r2SCAN+rVV10 gives C₁₆H₁₄N₂S₃ (space group P1̄) a cell volume per atom of 10.5 Å³/atom.
r2SCAN predicts that Ba₂Pd₆SbAs (space group R3̄m) has a cell volume per atom of 23.0 Å³/atom.
r2SCAN predicts that TlScS₂ (space group R3̄m) has a cell volume per atom of 23.3 Å³/atom.
r2SCAN predicts that Na₃Ce₂YS₆ (space group C2/m) has a cell volume per atom of 24.2 Å³/atom.